DFT results

At the PBEsol level, the aluminum vacancy on the aluminum-terminated (111) face of RhAl in the CsCl structure (ideal bulk truncation, energetically most favorable termination) (remark: the same calculation in r2SCAN missed its lab check on pure metals' adatoms; this ideal face wouldn't be stable in equilibrium) shows a diffusion barrier Em of 1.48 eV and a sum of formation and migration energies for diffusion, stoichiometric composition at 300 °C of 2.18 eV.
According to HSE06, W migration by the interstitial mechanism in HfZrO4 (space group Pc) (an ordered alloy, path: the lowest for long-range travel along one line, charge +2) (remark: not checked against measurements) has a migration barrier Em of 3.19 eV.